Relaxed structures from a DFT study of a free-standing (111) film of 5 cation layers cut from non-polar orthorhombic (Pbcn) Hf0.5Zr0.5O2; indexed on a 4.9 × 5.7 × 5.2 Å cell, Hf and Zr in alternate planes, with 2 × (O replaced by 2 F) on each face per 48 Å² cell

They can include metastable forms, forms that only their symmetry keeps from distorting, and reference structures, such as a clean host or a free molecule. Many lattices were held, and may come from another functional. Learned potentials proposed many of the starting structures, and made any amorphous part.

A film (8 F, 10 Hf, 36 O and 10 Zr atoms), relaxed in r2SCAN+rVV10:
64
Lattice="7.185 0 0 -3.4089 6.7305 0 0 0 30.4" pbc="T T F"
F 0.75 3.412 6.989
F 3.705 2.995 7.395
F 6.176 1.518 7.905
F 1.727 1.217 8.26
O 0.643 6.007 8.433
Hf 0.423 2.867 8.774
O 3.924 5.613 8.852
Hf -1.226 6.117 9.024
Zr 3.969 3.467 9.218
O -1.181 4.046 9.163
Zr 5.665 0.031 9.266
O 1.978 3.666 9.8
O 4.264 1.59 10.017
O -0.056 1.427 10.27
O -1.047 6.377 10.94
O 1.852 6.175 11.221
O 4.103 4.115 11.37
Hf 3.844 0.939 11.923
Hf 2.122 4.27 11.925
O 0.129 3.729 11.979
Zr 0.222 1.547 12.26
O 2.235 2.147 12.253
Zr -1.498 4.881 12.389
O 5.409 1.812 12.863
O -2.914 6.416 13.068
O -0.046 6.239 13.343
O 2.396 4.469 13.923
O -1.933 4.281 14.305
O 0.324 2.195 14.407
O 3.54 1.828 15.004
Hf 5.541 2.363 14.974
Hf 3.799 5.765 14.974
O 5.618 0.249 15.322
Zr 1.924 3.005 15.359
Zr 0.176 6.404 15.356
O -1.808 6.633 15.92
O 0.488 4.517 16.066
O 3.334 4.345 16.396
O 5.777 2.576 16.977
O 1.46 2.377 17.302
O 3.704 0.294 17.46
Hf 0.039 3.871 17.95
Hf 1.735 0.49 18.072
O 3.523 6.669 18.072
O -1.557 5.079 18.334
Zr 5.295 1.099 18.408
Zr 3.614 4.507 18.402
O 1.6 4.73 18.94
O 3.862 2.621 19.131
O -0.424 2.45 19.403
O 2.011 0.643 20.06
O 4.872 0.489 20.343
O 3.73 5.185 20.514
Hf 3.432 1.997 21.045
Hf 1.746 5.304 21.07
O -0.262 4.775 21.197
Zr -0.279 2.678 21.339
O 1.821 3.2 21.425
Zr -1.908 5.907 21.607
O 5.028 2.867 21.86
F 0.245 0.878 22.151
F 2.963 0.589 22.446
F 2.07 5.792 22.882
F -2.162 5.393 23.411

A film (8 F, 10 Hf, 36 O and 10 Zr atoms), relaxed in r2SCAN+rVV10:
64
Lattice="7.185 0 0 -3.4089 6.7305 0 0 0 30.4" pbc="T T F"
F 0.755 3.404 6.985
F 3.711 2.984 7.385
F 6.179 1.509 7.896
F 1.729 1.21 8.254
O 0.643 5.999 8.424
Hf 0.422 2.858 8.769
O 3.924 5.605 8.842
Hf -1.226 6.108 9.013
Zr 3.968 3.459 9.209
O -1.182 4.038 9.156
Zr 5.666 0.023 9.256
O 1.978 3.658 9.792
O 4.266 1.583 10.006
O -0.057 1.418 10.262
O -1.048 6.369 10.929
O 1.851 6.166 11.21
O 4.101 4.105 11.361
Hf 3.845 0.932 11.911
Hf 2.119 4.261 11.915
O 0.127 3.721 11.968
O 2.235 2.139 12.239
Zr 0.226 1.537 12.254
Zr -1.5 4.874 12.376
O 5.41 1.804 12.851
O -2.917 6.405 13.058
O -0.045 6.229 13.329
O 2.391 4.459 13.916
O -1.939 4.271 14.293
O 0.328 2.195 14.395
O 3.539 1.824 14.991
Hf 5.542 2.354 14.956
Hf 3.793 5.74 14.965
O 5.62 0.24 15.299
Zr 0.189 6.393 15.338
Zr 1.925 3.003 15.363
O -1.808 6.631 15.891
O 0.475 4.511 16.061
O 3.316 4.346 16.405
O 5.777 2.556 16.96
O 1.446 2.373 17.301
O 3.704 0.303 17.434
Hf 0.01 3.86 17.946
Hf 1.722 0.463 18
O 3.504 6.671 18.052
O -1.587 5.067 18.289
Zr 5.293 1.107 18.396
Zr 3.579 4.535 18.438
O 1.548 4.76 18.934
O 3.857 2.629 19.119
O -0.453 2.449 19.41
O 2.013 0.619 19.99
O 4.838 0.52 20.338
O 3.671 5.157 20.524
Hf 3.27 1.899 20.922
Hf 1.617 5.332 21.06
O 1.775 3.204 21.322
O -0.352 4.784 21.289
Zr -0.229 2.639 21.361
Zr -2.112 6.011 21.745
F 4.904 2.761 21.908
O 0.262 0.948 22.136
F 2.983 0.57 22.435
F 2.127 5.688 22.864
F -2.208 5.107 23.415
